phenacite (Be2SiO4) | r²SCANh | compression modulus: 194 GPa; vs measured: bulk modulus 201 GPa (phenakite, single crystal, isothermal, single-crystal XRD compression)
RhAs3 (Im-3) | revPBE | compression modulus: 111 GPa; vs measured: bulk modulus 130 GPa (skutterudite)